We ran HSE on a V_As centre in the near-interface region of Al₂O₃ on cation-terminated In₀.₅Ga₀.₅As(001) (4.8 Å into the In0.5Ga0.5As from interface 2, the lower cation-terminated (001) face of In0.5Ga0.5As against Al2O3, at a site bonded to 2 Ga + 2 In) (remark: one site in one model; one charge is only metastable; this method missed its lab check; includes rebonding) and found that its vertical transition level relative to the valence band maximum of In₀.₅Ga₀.₅As, q = +2 → +1 is 0.42 eV, its lattice relaxation energy following the vertical +2 → +1 transition is 0.89 eV and its total mass-weighted displacement, +2/+1 is 15.8 amu^½ Å.